First-principles data

Task: estimate the a collision-limit estimate on CCSD(T)//PBE0-D3(BJ) result for the gas-phase reaction WCl4(NMe2)2 → WCl3(NMe2)2 + Cl (remark: not checked against measurements).
Answer: log10 of an upper bound on the high-pressure rate constant in s⁻¹ (200 °C) -11.0, log10 of an upper bound on the high-pressure rate constant in s⁻¹ (300 °C) -6.1 and log10 of an upper bound on the high-pressure rate constant in s⁻¹ (400 °C) -2.6

Q: What does a collision-limit estimate on r²SCAN-D4//PBE0-D3(BJ) give for the gas-phase reaction TaCl3(NMe2)2 → TaCl3(NMe2) + NMe2 (remark: not checked against measurements)?
A: The log10 of an upper bound on the high-pressure rate constant in s⁻¹ (200 °C) is -11.2, the log10 of an upper bound on the high-pressure rate constant in s⁻¹ (300 °C) is -5.8 and the log10 of an upper bound on the high-pressure rate constant in s⁻¹ (400 °C) is -2.0.

Q: What does a collision-limit estimate on PBE0-D3(BJ) give for the gas-phase reaction BiCl2(NH2) → BiCl2 + NH2 (remark: not checked against measurements)?
A: The log10 of an upper bound on the high-pressure rate constant in s⁻¹ (200 °C) is -7.6, the log10 of an upper bound on the high-pressure rate constant in s⁻¹ (300 °C) is -3.2 and the log10 of an upper bound on the high-pressure rate constant in s⁻¹ (400 °C) is -0.1.

Q: What does a collision-limit estimate on PBE0-D3(BJ) give for the gas-phase reaction Ir(triaz)3 → Ir(triaz)2 + triaz (triaz: 1,3-diisopropyltriazenido) (remark: not checked against measurements)?
A: The log10 of an upper bound on the high-pressure rate constant in s⁻¹ (200 °C) is -8.6, the log10 of an upper bound on the high-pressure rate constant in s⁻¹ (300 °C) is -3.1 and the log10 of an upper bound on the high-pressure rate constant in s⁻¹ (400 °C) is 0.7.